First-principles data

GW (G₀W₀@PBE) run on Ga2S2Se (space group No. 44), under biaxial strain of -1.2% in the (100) plane finished: theoretical minimum direct energy gap = 1.778 eV
GGA-PBE run on InN2Sc (space group No. 166) finished: theoretical minimum direct energy gap = 2.307 eV
HSE06@PBE run on ilmenite potassium metaantimonate finished: theoretical minimum direct energy gap = 4.717 eV
PW91 run on rhombohedral Al4C3 (space group R-3m) finished: theoretical minimum direct energy gap = 2.043 eV
GW (G₀W₀@PBE) run on wurtzite magnesium telluride, +1.5% biaxial strain in (0001), no Poisson relaxation finished: theoretical minimum direct energy gap = 3.331 eV; vs experiment: unstrained MgTe (β, wurtzite, P63mc): band gap = 3.49 eV (direct)
HSE run on Cd4SSeTe2 (space group No. 6), +2.4% biaxial strain in (001), no Poisson relaxation finished: theoretical minimum direct energy gap = 0.539 eV
GLLB-SC run on HgS2Zn (space group No. 186) finished: theoretical minimum direct energy gap = 1.246 eV
HSE run on In2N3Sc (space group No. 36), under uniaxial strain of +1% in the [001] direction finished: theoretical minimum direct energy gap = 2.700 eV